DyPSe3S [P-1], Se vacancy, site 2i at 0.07 0.04 0.73 by HSE (remark: further charges may be stable; 4f levels left out) -> trap level E<sub>t</sub> − E<sub>v</sub> (+2/+1) 0.14 eV, trap depth E<sub>c</sub> − E<sub>t</sub> (+2/+1) 1.99 eV, trap level E<sub>t</sub> − E<sub>v</sub> (+1/0) 0.47 eV, trap depth E<sub>c</sub> − E<sub>t</sub> (+1/0) 1.65 eV
CuGa2AsS2 [I-4m2, tetragonal], Mg-on-Ga substitution (Mg_Ga) by HSE -> trap level E<sub>t</sub> − E<sub>v</sub> (0/−1) 0.07 eV, trap depth E<sub>c</sub> − E<sub>t</sub> (0/−1) 1.09 eV
MgN<sub>2</sub>Zr [R-3m], Er atom occupying a Zr lattice site by r2SCAN with HSE06 band edges (remark: 4f levels left out) -> trap level E<sub>t</sub> − E<sub>v</sub> (0/−1) 0.01 eV, trap depth E<sub>c</sub> − E<sub>t</sub> (0/−1) 2.04 eV
Ag<sub>2</sub>GeS<sub>4</sub>Sn [Pmn2<sub>1</sub>], Sb atom occupying a Ge lattice site by r2SCAN with HSE06 band edges -> trap level E<sub>t</sub> − E<sub>v</sub> (+1/−1) 1.19 eV, trap depth E<sub>c</sub> − E<sub>t</sub> (+1/−1) 1.01 eV
InO<sub>12</sub>P<sub>2</sub>STa [Cc], Ta interstitial by DD-RSH-CAM -> trap level E<sub>t</sub> − E<sub>v</sub> (0/−1) 6.95 eV, trap depth E<sub>c</sub> − E<sub>t</sub> (0/−1) 0.62 eV
Cu<sub>2</sub>SSe<sub>3</sub>SnZn [P1], Mn atom occupying a Sn lattice site by HSE -> trap level E<sub>t</sub> − E<sub>v</sub> (−1/−2) 0.60 eV, trap depth E<sub>c</sub> − E<sub>t</sub> (−1/−2) 0.31 eV
K-phase NO<sub>2</sub>SiY [C2/c], Mg atom occupying an Y lattice site, site 4e at 0 0.01 0.25 by HSE (remark: further charges may be stable; By its imaginary polar vibration the perfect crystal would distort at 0 K, and these numbers are for the undistorted form) -> trap level E<sub>t</sub> − E<sub>v</sub> (0/−1) 1.08 eV, trap depth E<sub>c</sub> − E<sub>t</sub> (0/−1) 4.69 eV
moganite (SiO2) [C2/c], interstitial Si by DD-RSH-CAM -> trap level E<sub>t</sub> − E<sub>v</sub> (+4/+2) 3.48 eV, trap depth E<sub>c</sub> − E<sub>t</sub> (+4/+2) 7.40 eV, trap level E<sub>t</sub> − E<sub>v</sub> (+2/0) 6.14 eV, trap depth E<sub>c</sub> − E<sub>t</sub> (+2/0) 4.74 eV, trap level E<sub>t</sub> − E<sub>v</sub> (0/−1) 7.64 eV, trap depth E<sub>c</sub> − E<sub>t</sub> (0/−1) 3.24 eV
AsCsSe<sub>2</sub> [Pbca], F atom occupying a Se lattice site, site 8c at 0.14 0.03 0.42 by HSE -> trap level E<sub>t</sub> − E<sub>v</sub> (+1/0) 1.06 eV, trap depth E<sub>c</sub> − E<sub>t</sub> (+1/0) 0.94 eV, trap level E<sub>t</sub> − E<sub>v</sub> (0/−1) 1.09 eV, trap depth E<sub>c</sub> − E<sub>t</sub> (0/−1) 0.91 eV
zincite (zinc(II) oxide), vacancy–vacancy complex (V<sub>O</sub>–V<sub>O</sub>) by r²SCAN (remark: v_O–v_O(+4) may not be converged) -> trap level E<sub>t</sub> − E<sub>v</sub> (+4/+2) -0.18 eV
In<sub>2</sub>O<sub>9</sub>Sc<sub>4</sub> [P-3c1], vacancy on the In sublattice by HSE -> trap level E<sub>t</sub> − E<sub>v</sub> (+2/0) 1.20 eV, trap depth E<sub>c</sub> − E<sub>t</sub> (+2/0) 4.23 eV, trap level E<sub>t</sub> − E<sub>v</sub> (−2/−3) 1.63 eV, trap depth E<sub>c</sub> − E<sub>t</sub> (−2/−3) 3.80 eV
normal spinel magnesium indium sulfide, In interstitial by r2SCAN with HSE06 band edges (remark: further charges may be stable) -> trap level E<sub>t</sub> − E<sub>v</sub> (+3/+2) 1.43 eV, trap depth E<sub>c</sub> − E<sub>t</sub> (+3/+2) 1.32 eV, trap level E<sub>t</sub> − E<sub>v</sub> (+2/+1) 1.57 eV, trap depth E<sub>c</sub> − E<sub>t</sub> (+2/+1) 1.18 eV, trap level E<sub>t</sub> − E<sub>v</sub> (+1/0) 2.70 eV, trap depth E<sub>c</sub> − E<sub>t</sub> (+1/0) 0.05 eV